Crystal  System  Functional  Remark  ΔE<sub>B</sub>(Ti 2p3/2) relative to the substrate line [eV]
bare anatase TiO2(101)  surface Ti atom (bonded to 5 O, and to Cl of the adsorbate; 0.7 Å below the adsorbate-free surface's top heavy atom; one of 2 alike) beside intact adsorbed TaCl5, coverage 0.86 per nm²  PBEsol ΔSCF on r²SCAN+rVV10 geometries  its lab check passed, but had no case like this; less sure, as electrons probably drifted into a level that the hole pulls down; less sure for a transition metal in a compound  -0.11
(111) face of TiN with NH filling all positions of the missing next nitrogen layer  surface Ti atom (bonded to 3 N, and to O of the adsorbate; 0.7 Å above the adsorbate-free surface's top heavy atom) beside adsorbed atomic O, θ = 1.08 nm⁻²  PBEsol ΔSCF on r²SCAN+rVV10 geometries  its lab check passed, but had no case like this; an idealized termination; a bond of the surface opens  0.21